Calculated properties

Within r²SCAN+rVV10, Nb2O5(100) (C2/c) with a SrHg(111) (Pm-3m) overlayer is found to have a shortest interfacial contact distance of 2.37 angstrom and an interface dipole of -2.38 eV.